Computed values

Au5 Bi4 in I4/mmm, no. 139
functional: r2SCAN
absorption of a small sphere in water (400 to 700 nm): 12 μm²/μm³
absorption of a small sphere in water (700 to 1350 nm): 3.2 μm²/μm³

Pr3InO in Pm-3m
functional: r2SCAN
bulk modulus: 77 GPa